orthorhombic SrHgTeS (Cmc21, orthorhombic)
functional: vdW-DF-cx
net magnetization: 0.00 μ_B/atom

CaTc2Si2C (P4/mmm)
functional: GGA-PBE
net magnetization: 0.00 μ_B/atom